Sc4SiZn3 (R-3m) by r²SCAN → volume 18.1 Å³/atom